Computed values

- m-hafnium dioxide, complex formed by Si substituting for Hf and Ba substituting for Hf, charge -2, C1 symmetry, atom: the defect's Si, with 5 O as neighbours: r2SCAN on-site force constant (stiffest axis, with all other atoms held) 41.0 eV/Å², on-site force constant (middle axis, with all other atoms held) 31.4 eV/Å², on-site force constant (softest axis, with all other atoms held) 12.7 eV/Å²
- 4H-carborundum, complex formed by a native C interstitial and vanadium substituting for Si, 4H polytype, charge -1, C3v symmetry, atom: the defect's C, with 1 C and 1 V as neighbours: r2SCAN on-site force constant (stiffest axis, with all other atoms held) 81.9 eV/Å², on-site force constant (middle axis, with all other atoms held) 8.85 eV/Å², on-site force constant (softest axis, with all other atoms held) 8.73 eV/Å²
- low quartz (silicon dioxide), complex formed by a Cu interstitial defect and C substituting for O, charge 0, C1 symmetry, atom: the defect's C, with 2 Si and 1 Cu as neighbours: r2SCAN on-site force constant (stiffest axis, with all other atoms held) 50.2 eV/Å², on-site force constant (middle axis, with all other atoms held) 23.2 eV/Å², on-site force constant (softest axis, with all other atoms held) 7.63 eV/Å²
- diamond cubic Si (Fd-3m), Pt on Si's site next to interstitial H, charge +1, Cs symmetry, atom: the defect's H, with 1 Pt and 1 Si as neighbours: r2SCAN (remark: the structure may be metastable in r2SCAN; may depend on the cell's size and k-points) on-site force constant (stiffest axis, with all other atoms held) 11.5 eV/Å², on-site force constant (middle axis, with all other atoms held) 2.93 eV/Å², on-site force constant (softest axis, with all other atoms held) 0.66 eV/Å², harmonic zero-point energy with H less that with D 55 meV